{"compound": "5-layer stack of WSe2 in AbA BcB CaC AbA BaB stacking", "system": "stacking sequence read from the bottom up, capital letters denote anions", "method": "r²SCAN+rVV10", "remark": "not checked against measurements", "E_CBM(0.53 Γ→K) − E_vac (top side) [eV]": -3.879, "wavefunction weight on layer 1 from the bottom at the conduction band edge E_c [%]": 24, "wavefunction weight on layer 2 from the bottom at the conduction band edge E_c [%]": 37, "wavefunction weight on layer 3 from the bottom at the conduction band edge E_c [%]": 25, "wavefunction weight on layer 4 from the bottom at the conduction band edge E_c [%]": 11, "wavefunction weight on layer 5 from the bottom at the conduction band edge E_c [%]": 4}
{"compound": "5-layer stack of BN in Ab Ca Bc Ca Ab stacking", "system": "stacking sequence read from the bottom up, capital letters denote anions", "method": "rev-vdW-DF2 with spin-orbit coupling", "remark": "not checked against measurements", "CBM energy at the M point referenced to the top-surface vacuum level [eV]": -1.622, "wavefunction weight on layer 1 from the bottom at the conduction band edge E_c [%]": 18, "wavefunction weight on layer 2 from the bottom at the conduction band edge E_c [%]": 21, "wavefunction weight on layer 3 from the bottom at the conduction band edge E_c [%]": 22, "wavefunction weight on layer 4 from the bottom at the conduction band edge E_c [%]": 21, "wavefunction weight on layer 5 from the bottom at the conduction band edge E_c [%]": 18}
{"compound": "few-layer MoS2 (5 layers, AbA CaC AcA CaC AbA stacking order)", "system": "stacking sequence read from the bottom up, capital letters denote anions", "method": "r²SCAN+rVV10", "remark": "not checked against measurements", "E_CBM(0.53 Γ→K) − E_vac (top side) [eV]": -4.468, "wavefunction weight on layer 1 from the bottom at the conduction band edge E_c [%]": 5, "wavefunction weight on layer 2 from the bottom at the conduction band edge E_c [%]": 25, "wavefunction weight on layer 3 from the bottom at the conduction band edge E_c [%]": 39, "wavefunction weight on layer 4 from the bottom at the conduction band edge E_c [%]": 25, "wavefunction weight on layer 5 from the bottom at the conduction band edge E_c [%]": 5}